Relaxed structures from a DFT study of a Si dangling bond (backed by two Si and one Ge, a model of the Pb1 centre) near the interface of SiO2 on Si0.5Ge0.5(001) strained to Si

They can include metastable forms and reference structures, such as a clean host or a free molecule. Learned potentials proposed many of the starting structures, and made any amorphous part.

A reaction's end (Ge44H7O70Si89, net moment 1 μB), relaxed in HSE06:
210
Lattice="10.8886 0 0 0 10.8886 0 0.5626 0.159 30.5215" pbc="T T T"
O 2.887 8.165 0.151
O 8.392 2.683 0.27
Si 4.423 4.162 0.635
Si 1.715 7.091 0.593
Si 3.957 9.325 0.639
Si 1.343 1.239 0.71
Si 7.303 1.553 0.771
Si 7.53 7.362 0.777
Si 9.168 9.118 0.754
Si 9.46 3.796 0.853
Si 2.827 5.41 1.875
Si 8.33 5.508 2.012
Ge 0.162 8.241 1.971
Ge 5.645 8.239 1.952
Si 2.826 10.879 2.013
Ge 5.739 2.81 2.056
Si 8.301 10.833 2.121
Ge 0.13 2.641 2.173
Ge 4.224 6.78 3.314
Ge 4.231 1.401 3.361
Si 1.557 4.096 3.392
Ge 9.731 6.809 3.435
Si 1.508 9.563 3.44
Si 7.037 4.175 3.481
Si 6.9 9.569 3.487
Ge 9.639 1.282 3.562
Si 2.897 8.192 4.748
Si 2.907 2.783 4.789
Ge 0.195 5.411 4.847
Ge 5.573 5.451 4.837
Si 8.325 8.212 4.795
Ge 5.55 0.027 4.869
Si 8.342 2.785 4.858
Ge 0.163 10.825 4.933
Ge 1.569 1.402 6.225
Ge 6.98 1.414 6.245
Si 4.208 4.103 6.238
Ge 1.587 6.832 6.213
Ge 6.992 6.846 6.224
Si 4.173 9.532 6.219
Si 9.685 4.092 6.256
Si 9.624 9.505 6.274
Si 2.886 5.443 7.641
Si 8.323 5.433 7.616
Ge 0.166 8.188 7.635
Ge 5.595 8.239 7.631
Si 2.86 10.874 7.627
Si 8.305 10.889 7.642
Ge 0.182 2.77 7.661
Ge 5.602 2.795 7.653
Ge 4.197 1.384 9.015
Si 7.005 4.12 9.047
Ge 9.663 6.796 9.033
Si 1.527 9.547 9.038
Ge 9.649 1.382 9.053
Si 1.568 4.108 9.056
Ge 4.218 6.835 9.053
Si 6.963 9.578 9.052
Si 2.912 2.778 10.447
Ge 11.048 5.41 10.45
Si 2.867 8.234 10.447
Si 8.315 8.208 10.393
Si 8.32 2.784 10.462
Ge 5.624 5.446 10.453
Ge 5.569 10.922 10.45
Ge 11.041 10.874 10.452
Ge 1.573 1.383 11.833
Ge 1.554 6.804 11.845
Si 9.607 9.537 11.805
Si 4.175 9.603 11.849
Ge 6.936 1.437 11.875
Si 4.256 4.104 11.861
Si 9.67 4.098 11.875
Ge 7.014 6.846 11.853
Ge 11.065 2.736 13.239
Si 2.93 5.432 13.244
Ge 10.975 8.174 13.18
Ge 5.591 8.273 13.185
Si 8.238 10.848 13.186
Si 8.344 5.451 13.269
Si 2.872 10.924 13.309
Ge 5.601 2.835 13.378
Ge 9.612 1.298 14.535
Si 1.462 9.491 14.548
Si 1.612 4.051 14.61
Ge 4.268 6.886 14.613
Ge 9.63 6.846 14.712
Si 6.919 9.567 14.658
Ge 4.197 1.422 14.799
Si 7.059 4.193 14.763
Ge 0.306 5.475 15.921
Si 2.814 8.224 15.95
Si 10.945 10.759 15.872
Si 8.43 2.735 16.015
Ge 5.821 5.753 16.108
Si 8.268 8.282 16.077
Si 3.046 3.014 16.189
Ge 5.624 10.908 16.161
O 1.116 0.916 16.554
Si 4.204 4.659 17.321
Si 1.807 6.634 17.329
Si 7.298 1.216 17.388
Si 3.986 9.642 17.359
Si 9.427 9.803 17.378
O 2.381 2.648 17.692
Si 9.96 3.359 17.706
Si 0.924 1.944 17.789
H 10.102 4.837 17.806
Ge 6.927 7.225 17.759
O 8.396 0.094 17.897
O 3.03 5.681 17.851
H 3.073 10.596 18.041
O 4.951 4.066 18.64
O 1.046 7.225 18.636
O 6.708 2.073 18.654
O 9.957 8.992 18.703
Si 5.319 8.568 18.899
O 0.599 1.051 19.101
O 9.547 2.861 19.225
Si 6.241 3.449 19.358
O 7.496 4.515 19.408
Si 10.616 7.695 19.428
O 9.562 6.449 19.472
Si 7.978 6.082 19.649
H 8.858 3.36 19.669
O 5.949 9.828 19.754
O 4.737 7.527 20.035
Si 10.964 1.169 20.634
O 5.816 3.132 20.864
O 11.079 8.126 20.91
O 9.379 1.006 21.003
O 0.668 2.533 21.242
O 7.738 6.341 21.243
O 4.731 0.776 21.318
Si 5.673 10.363 21.262
O 0.749 10.734 21.324
O 3.26 2.899 21.555
Si 4.548 7.647 21.645
Si 4.739 2.328 21.756
Si 10.996 9.385 21.925
O 7.092 10.753 21.896
O 1.606 4.897 21.952
O 3.038 7.205 22.001
Si 1.786 3.276 22.116
O 4.9 9.177 22.059
Si 8.647 0.138 22.157
O 9.419 9.611 22.245
O 5.531 6.674 22.47
Si 7.026 6.121 22.688
Si 2.355 6.011 22.85
O 7.014 4.56 23.134
O 5.266 2.524 23.272
O 0.877 9.065 23.298
O 8.772 0.922 23.556
O 1.552 2.772 23.628
O 3.524 5.211 23.629
O 7.715 6.964 23.885
O 1.382 6.613 23.983
Si 6.254 3.5 24.104
H 2.002 3.206 24.357
Si 0.704 7.99 24.481
O 10.049 7.694 24.747
O 7.273 2.568 24.933
Si 8.142 1.207 25.003
O 5.388 4.344 25.179
Si 3.972 5.106 25.166
Si 8.605 7.213 25.213
O 7.228 10.822 25.454
O 2.797 4.213 25.843
O 4.106 6.568 25.823
O 1.363 8.546 25.827
O 9.378 1.45 26.013
O 8.733 5.817 26.038
O 8.004 8.383 26.168
O 5.486 8.831 26.215
H 2.817 10.563 26.311
Si 6.924 9.563 26.433
O 0.815 2.69 26.682
Si 4.594 7.661 26.913
Si 2.164 9.406 26.933
Si 10.207 2.237 27.144
Si 2.087 3.568 27.139
O 9.409 3.613 27.488
Si 9.015 5.19 27.502
O 3.299 8.398 27.546
O 3.18 2.628 27.86
O 5.354 4.163 27.935
O 6.945 10.173 27.941
O 5.463 6.84 28.015
O 1.674 4.77 28.121
O 1.135 9.943 28.064
O 10.241 6.034 28.179
O 5.434 1.467 28.274
O 10.393 1.177 28.362
O 7.661 5.361 28.362
Si 4.628 2.839 28.538
Si 6.075 5.461 28.607
Si 6.201 0.24 29.013
Si 0.622 5.543 29.065
Si 11.062 10.763 29.072
O 9.952 9.755 29.699
O 1.441 6.732 29.791
O 5.135 10.232 29.84
H 7.795 7.282 29.87
O 7.285 0.922 29.988
O 4.466 3.155 30.118
O 10.925 4.503 30.138
H 2.506 2.293 30.248
O 5.789 5.405 30.207
O 0.994 0.343 30.376
